[DFT (r2SCAN)] TaMo8 (#139), at 1.5 gigapascals: volume strain εV = -0.555 %
[DFT (r2SCAN)] Ga3AlP3Sb (#38): E_form = -0.44 eV per atom